Formula & Space group & Theory & m$_h$ at 2° to [100] [mₑ] \\
\hline
C$_{18}$H$_{26}$CuN$_4$O$_4$S$_2$ & P$\bar{1}$ & r²SCAN+rVV10 & 23 \\